Calculations on Zn3HgCdTe5 (No. 160) with r²SCAN-L (remark: doubtful: it includes the strain energy of another functional's geometry) yield an E_f of -0.4 eV atom⁻¹.